DFT results

Within PET-MAD-S 1.6 (machine-learned potential), monoclinic ordered W0.5Mo0.5O3 in P21/m, no. 11 is found to have a volume of 14.1 Å³ per atom.